First-principles data

| Crystal | System | Functional | Remark | Shortest distance from the molecule's Hf to an inhibitor's O [Å] | Height of the precursor's Hf above the undisturbed layer's top heavy atom [Å] | Net Bader charge of the adsorbed molecule [e] |
|---|---|---|---|---|---|---|
| model native oxide of Mo: a-MoO3, 4.1 OH nm⁻² | tetrakis(dimethylamido)hafnium adsorbed on a full inhibitor layer of butylphosphonic acid (bound by BuPO3H2 + OH* → PC4H10O3* + H2O; 3.4 per nm²), cell footprint 1.46 nm² | r2SCAN+rVV10 | its electronic state is in doubt; one patch of a glass that a learned potential made | 2.13 | -1.0 | 0.84 |